Calculated properties

PbZr3O4H6 in Fm-3m, at 12 GPa | GGA-PBE | calculated bandgap energy: 1.41 eV
SnHfSiO6 in P2 | LDA (remark: doubtful) | harmonic average of the effective mass of holes over crystal directions: 2.829 m_e
TiMn2B6 (titanium manganese boride) in R-3m | r²SCAN | calculated bandgap energy: 0.00 eV
Sb2Sn2O7 in Fd-3m | r²SCAN | electron band mass: 0.40 m_e